Computed values

compound & symmetry & theory & remark & average volume per atom [Å3/atom] \\
\hline
WCo4Pt & F-43m & TM & doubtful & 12 \\
trigonal LaNa$_{3}$As$_{2}$ & No. 164 & PET-MAD-S 1.6 (machine-learned potential) & - & 24 \\